the Σ9 (111)/(-1-15)[1-10] asymmetric tilt grain boundary in rock-salt MgO was studied in PBEsol (remark: from thin grains and few k-points, so it can be tenths of an eV off; the two grains' band edges are offset, which narrows the gap), where its energy of the highest occupied state relative to the bulk valence-band top equals 0.18 eV and its lowest empty level relative to the bulk CBM equals -1.10 eV.